{"compound": "La2RhZn", "space_group": "P2_1/m", "method": "DFT-r2SCAN", "nearest neighbours (Rh–Zn) [Å]": 2.78, "nearest neighbours (La–Rh) [Å]": 2.86}
{"compound": "YRh2IrGa4", "space_group": "R-3m", "method": "DFT-r2SCAN", "energy of formation [eV/atom]": -0.7}
{"compound": "Ba4SrSn3O12", "space_group": "Im-3m", "method": "DFT-r2SCAN", "plasma frequency [eV]": 1.24, "rms Fermi velocity [×10⁵ m/s]": 1.25, "resistivity times mean free path [×10⁻¹⁶ Ω m²]": 43.0, "spin polarisation of current [%]": -100}
{"compound": "(NH4)2MoO4", "space_group": "C2/m", "method": "r2SCAN+rVV10", "electrons per atom (filled shells, N 2p)": 4.2, "band centre from the valence band top (filled shells, N 2p) [eV]": -6.49, "electrons per atom (filled shells, H 1s)": 0.4, "band centre from the valence band top (filled shells, H 1s) [eV]": -6.57, "electrons per atom (filled shells, Mo 4d)": 3.5, "band centre from the valence band top (filled shells, Mo 4d) [eV]": -2.97}
{"compound": "Ni2TaSn", "space_group": "P6_3/mmc", "method": "DFT-r2SCAN", "unscreened plasma energy of free electrons [eV]": 3.03, "least unscreened plasma energy over polarisations [eV]": 2.86, "lowest plasmon [eV]": 16.61, "sunlight absorbed by an opaque piece [%]": 49, "daylight through a 10 nm film [%]": 18, "width of hyperbolic range [eV]": 0.00}
{"compound": "La3NSe3", "space_group": "P2_1/c", "method": "r2SCAN+rVV10", "electrons per atom (filled shells, Se 4p)": 4.6, "band centre from the valence band top (filled shells, Se 4p) [eV]": -1.81}
{"compound": "Hf2V2C3", "space_group": "C2/m", "method": "DFT-r2SCAN", "electrons per atom (filled shells, Hf 5d)": 2.9, "electrons per atom (filled shells, V 3d)": 3.8, "band centre from the Fermi level (filled shells, V 3d) [eV]": -2.71, "electrons per atom (filled shells, C 2p)": 3.3, "band centre from the Fermi level (filled shells, C 2p) [eV]": -3.93}
{"compound": "RbMoO2F3", "space_group": "Imma", "method": "DFT-r2SCAN", "electron mass (along b) [m_e]": 3.1, "electron mass (along a) [m_e]": 3.1, "electron mass (along c) [m_e]": 16}